[PET-OMat-S (machine-learned potential)] TaRh₈ in #139: single-crystal elastic constant C44 = 165.8 GPa, VRH Poisson's ratio = 0.277, longitudinal wave speed cL in a polycrystal = 5.650 km s⁻¹, transverse sound velocity vt of the polycrystalline aggregate = 3.140 km s⁻¹, Debye temperature ΘD from the average sound velocity = 427.7 K